Computed values

NbCo3, (0001) film, about 14 Å thick by vdW-DF2 -> E_vac − E_F 5.09 eV